Calculated properties

(110) facet of NiF₂, reaction Ni(acac)* + F* → Ni vacancy + NiF(acac)(g) at a top Ni atom (originally bonded to 5 F), 1.20 nm² cell | rev-vdW-DF2//r²SCAN+rVV10 (remark: not checked against measurements) | energy cost of releasing the etch product from the surface into the gas phase: 4.02 eV
(100) facet of HfF₄, reaction Hf(TMEDA)* + 4 F* → Hf vacancy + HfF4(TMEDA)(g) (TMEDA = tetramethylethylenediamine) at a top Hf atom (originally bonded to 6 F), 1.52 nm² cell | rev-vdW-DF2//r²SCAN+rVV10 (remark: not checked against measurements) | energy cost of releasing the etch product from the surface into the gas phase: 2.32 eV
(100) facet of HfF₄, reaction HfBr3* + F* → Hf vacancy + HfFBr3(g) at a top Hf atom (originally bonded to 6 F), 1.52 nm² cell | ωB97M-V//r²SCAN+rVV10 (remark: not checked against measurements; a state may be metastable) | energy cost of releasing the etch product from the surface into the gas phase: 3.05 eV
fluorinated (1̄11) surface of monoclinic ZrO₂ with 18.0 F atoms per nm², reaction Zr(C2H5)2* + 2 F* → Zr vacancy + ZrF2(C2H5)2(g) at a top Zr atom (originally bonded to already come out onto the surface, 6.4 Å from its site, and has 6 F), in a rebuilt form of the surface, 1.33 nm² cell | HSE06-D3(BJ)//r²SCAN+rVV10 (remark: not checked against measurements; the surface has many rebuilt forms, and lower ones may exist; the surface is metastable, as it has a lower form) | energy cost of releasing the etch product from the surface into the gas phase: 2.47 eV